DFT results

- NbSe₂ (niobium diselenide), two-dimensional crystal: WC density of states within about 0.2 eV of the Fermi level 0.697 states/eV per atom
- In₂SeS, two-dimensional crystal, +1.2% equibiaxial in-plane strain: DFT-PBE (remark: doubtful) ionization energy 6.32 eV
- Ir₄C (space group Pm-3m, no. 221): DFT-r2SCAN formation energy 0.69 eV/atom
- Pb5SSe2Te2 (space group R3m), +2.4% biaxial strain in the (0001) plane, other dimensions held: DFT-HSE06 calculated band gap 0.94 eV